{"compound": "HF + H3O⁺ etching of the B–N bond of B(NH2)2–NHB(NH2)2 in water, a cluster representation of boron nitride", "system": "1 M pre-complexed etchant, +3 explicit H2O, associative route", "method": "ωB97M-V/SMD//B3LYP-D4", "remark": "this method missed its lab check", "relative electronic energy of intermediate 3 (adduct, separated reactants as zero) [kJ/mol]": -139.3, "electronic energy ΔE of transition state 4 (H transfer) with respect to the free reactants [kJ/mol]": -136.3, "relative electronic energy of intermediate 4 (adduct, separated reactants = 0) [kJ/mol]": -166.7, "electronic energy of TS5 (B–N bond cleavage) relative to the separated reactants [kJ/mol]": -104.1, "electronic energy ΔE of the product complex referenced to the free reactants [kJ/mol]": -228.7}
{"compound": "aqueous Ti(OH)F2-OTi(OH)3 + HF2⁻ reaction (Ti–O cleavage, TiO2 cluster model)", "system": "pathway with the entering group first bound to the metal, at 1 M etchant with 3 more explicit waters", "method": "ωB97M-V/SMD//B3LYP-D4", "remark": "this method missed its lab check; includes the metal's uptake of water; the metal may hold too few waters; forms with a further bridge, which can be much lower, were left out", "INT3 ΔEel vs. isolated reactants (bond intact, new non-water group bound to the metal) [kJ/mol]": -155.5, "ΔE_elec of TS4 (Ti–O cleavage) vs. separated reactants [kJ/mol]": -116.3, "electronic energy ΔE of the product complex referenced to the free reactants [kJ/mol]": -137.7}